First-principles data

low-density amorphous InGaZnO$_{4}$ (5.24 g/cm³), In atom (neighbours O at 2.07, 2.11, 2.16, 2.16 and 2.21 Å; nearest metal Ga at 2.99 Å; 7.29 Å from the defect) at an O vacancy holding one H (charge 0; as H on metal; the missing O was bonded to 1 In, 1 Ga and 1 Zn; nearest metals Ga at 1.7 Å, Zn at 1.9 Å, Zn at 2.9 Å, In at 3.1 Å and In at 3.6 Å); HSE06 on r2SCAN geometries (remark: not checked against measurements; a learned potential made the glass; it may ionize in a larger cell; this method's Ga and In couplings were 30 to 70% too small in two measured radicals; the isotropic part lacks core polarization); isotropic ¹¹⁵In hyperfine coupling 132 MHz; principal ¹¹⁵In hyperfine value (smallest in size) 131 MHz; principal ¹¹⁵In hyperfine value (middle in size) 132 MHz; principal ¹¹⁵In hyperfine value (largest in size) 134 MHz